Calculated properties

amorphous multicomponent oxide with In, Ga and Zn cations in a mole ratio of 1:4:1, Zn atom (neighbours O at 1.88, 1.93, 2.04 and 2.09 Å; nearest metal Ga at 2.93 Å; 2.67 Å from the defect) at an O vacancy (charge +2; the missing O was bonded to 2 Ga and 1 Zn; nearest metals Ga at 2.0 Å, Ga at 2.3 Å, Ga at 2.6 Å, Zn at 2.7 Å and In at 3.4 Å) by r2SCAN ΔSCF (remark: not checked against measurements; a learned potential made the glass; includes a lasting rearrangement of the glass; without the cell's charged background, about 0.2 eV higher per unit of positive charge) => ΔE_B(Zn 2p) with respect to the pristine-film Zn average 0.21 eV